ZrSi2O6 [C222], pressurized to 3 GPa by DFT (PBEsol) => conduction-band effective mass 0.59 m₀
PbGeTi2O6 [I4mm], (001)-plane biaxial strain: -3% by MS2 (remark: doubtful) => conduction-band effective mass 1.42 m₀
cubic lithium bismuthide, (001)-plane biaxial strain: +2.4% by DFT (PBEsol) (remark: doubtful: the gap is so narrow that the bands may be inverted) => conduction-band effective mass 0.37 m₀
BaZnSeTe [R3m] by DFT (PBEsol) => conduction-band effective mass 0.12 m₀
ordered In0.5Ga0.5AlS3 [Cm] by MS2 (remark: doubtful) => conduction-band effective mass 0.47 m₀
β-indium monoselenide, (0001)-plane biaxial strain: -1.5% by PBE+D3 => conduction-band effective mass 0.09 m₀ [observed: unstrained InSe (phase not stated): electron mass 0.143 m_e]
Sn2S3O12 [R-3], -3% biaxial strain in the (0001) plane by DFT-LDA (remark: doubtful) => conduction-band effective mass 2.62 m₀
Sr2ZrTiO6 [P4/mmm] by SCAN (remark: doubtful) => conduction-band effective mass 0.73 m₀